DFT results

At the TASK level, Pd5SnGe in P4/mmm shows a calculated band gap of 0.00 eV.
According to HSE12s, Cs3SO4F in I4/mcm has a calculated lowest direct bandgap of 7.326 eV.
At the SOGGA level, LaIr2Sn2 in I4/mmm shows a near-Fermi-level density of states (DOS, window half-width ≈ 0.2 eV) of 0.426 states/eV per atom.
According to GGA-PBEsol, GaNiMg in I4mm (at the lattice parameters of MgPdGa) has a near-Fermi-level density of states (DOS, window half-width ≈ 0.2 eV) of 0.429 states/eV per atom, a Fermi-surface average of v_F of 6.014 10⁵ m/s, a VRH shear modulus G of 31.53 GPa, a polycrystalline Young's modulus (Hill) of 79.06 GPa, a C11 of 82.67 GPa and a C12 of 59.73 GPa.
According to DFT-LDA, WHf4S4Se6 in P3m1 (remark: doubtful: it includes the strain energy of another functional's geometry) has a formation energy of -1.24 eV/atom.
At the HSE level, CsCuC2 in P4/mmm (on the lattice of RbCuC2) shows a calculated lowest direct bandgap of 2.727 eV and a 50th-percentile optical transition energy of 8.925 eV.
According to revTPSS, V2NbGe6 in C222 has a calculated band gap of 0.00 eV.
At the HSE level, TiSrP2O8 in P-3m1 shows a formation energy of -2.89 eV/atom.
At the GGA-PBEsol level, Lu2S2Te in P-3m1 shows a unit cell dimension a of 4.332 Å, a cell parameter along the c axis of 7.495 Å, a D_calc of 7.383 g/cm3 and an average nearest-neighbor distance ⟨d_NN⟩ of 2.729 Å.
At the r²SCAN level, Ni2CoTa in P4/mmm shows a formation energy of -0.24 eV/atom.
At the GGA-PBEsol level, SrCa2Sc4O9 in R32 shows a CBM effective mass of 1.37 m0.
According to optB88-vdW, CrZr6As2 in P-62m (P = 5 GPa) has a calculated band gap of 0.00 eV.
According to r²SCAN, PbCo2La2Ge3Si2 in C2 has an average volume per atom of 19.2 Å^3/atom.
According to r2SCAN+rVV10, WNi4 in I4/m has a near-Fermi-level density of states (DOS, window half-width ≈ 0.2 eV) of 0.865 states/eV per atom.
At the MS-PBEl level, PtCu5TaTi in Pmm2 (biaxially strained by -2.4% in the (001) plane) shows a near-Fermi-level density of states (DOS, window half-width ≈ 0.2 eV) of 0.640 states/eV per atom.
According to GW (G0W0@r2SCAN), ReMgF6 in R-3 (P = 10 GPa) has a calculated band gap of 5.83 eV.
According to r²SCAN, Ca3La6BC2Ga3 in C2/m (on the lattice of Ca3La6BC2Sn3) has an average nearest-neighbor distance ⟨d_NN⟩ of 2.722 Å and an average of the 12 shortest interatomic distances from the Ga site of 3.678 Å.
At the SevenNet-0 (machine-learned potential) level, Sc2GeTe4 in Fd-3m shows a VRH shear modulus G of 7.29 GPa, a polycrystalline Young's modulus (Hill) of 20.51 GPa, a C11 of 43.15 GPa, a C12 of 33.72 GPa, a C44 of 9.76 GPa and a Poisson's ratio (Voigt–Reuss–Hill average) of 0.407.
According to r²SCAN, GaNbHf2 in Cmcm has an average volume per atom of 18.9 Å^3/atom.
At the r²SCAN level, ZrSc2Cd in P4/mmm (biaxially strained by +1.5% in the (001) plane) (remark: doubtful) shows a strain-induced change in total energy of 1.918 meV per atom.
At the optPBE-vdW level, 413 MAX phase AlTi4N3 shows a formation energy of -1.58 eV/atom.
According to MACE-MPA-0 (machine-learned potential), Pd5Cu2 in C2/m has a VRH shear modulus G of 48.93 GPa, a polycrystalline Young's modulus (Hill) of 132.0 GPa, a Poisson's ratio (Voigt–Reuss–Hill average) of 0.349, an aggregate compressional wave velocity V_P of 4.438 km s⁻¹, a transverse sound velocity v_t of the polycrystalline aggregate of 2.137 km s⁻¹ and a Debye temperature (elastic) of 292.7 K.
According to r²SCAN, Ba2PbAsBi in Cmc21 has a calculated band gap of 0.22 eV.
At the r²SCAN level, CuNi4La2Si3 in P-4m2 (-1.5% biaxial (110) strain at constant perpendicular cell length) shows a near-Fermi-level density of states (DOS, window half-width ≈ 0.2 eV) of 0.625 states/eV per atom, a strain-induced change in total energy of 6.340 meV per atom and a mean in-plane normal stress in the tension-positive convention of -4.380 GPa.
According to HSE06+D3(BJ), TiHf2S6 in R-3 (P = 2 GPa) has a strong optical absorption onset E_onset at 10 μm⁻¹ of 2.104 eV, an optical reflectance for 589 nm light of 36.59 %, a n(589 nm) of 4.004, an extinction coefficient k at 589 nm of 0.468, a n(193 nm) of 2.209 and an extinction coefficient k at 193 nm of 1.569.
According to PET-OMAD-S (machine-learned potential), Sc3S2 in R-3m has a VRH shear modulus G of 43.79 GPa, a polycrystalline Young's modulus (Hill) of 111.8 GPa, a C11 of 149.8 GPa, a C12 of 37.53 GPa, a C13 of 60.34 GPa and a C33 of 134.6 GPa.
According to PET-MAD-S 1.6 (machine-learned potential), Hg2CdS2Se in Cmc2_1 (P = 4.5 GPa) has an average volume per atom of 25.1 Å^3/atom.
According to HISS, Fe2BiScO6 in R3 (↑↓↑↓ spin stacking of (0001) planes) has a magnetic moment of 0.00 μB per atom.
At the DFT-LDA level, Pd3FePt4 in P4/mmm shows a near-Fermi-level density of states (DOS, window half-width ≈ 0.2 eV) of 1.425 states/eV per atom, a spin polarisation near the Fermi level of 4.70 % and a maximum spin magnetic moment on a single atom of 2.671 μB.
At the GGA-PBEsol level, Cd12W in Im-3 shows a near-Fermi-level density of states (DOS, window half-width ≈ 0.4 eV) of 0.395 states/eV per atom.
According to GGA-PBEsol, Pb3Zn3Se5Te in P3m1 has a CBM effective mass of 0.81 m0.
At the PBEsol+DMFT level, Fe2GaSi in P4/mmm shows a maximum dynamically screened moment of a d shell in the paramagnetic state of 0.238 μB, a largest instantaneous d-shell moment m_inst of 1.631 μB and a QP mass enhancement of 1.395.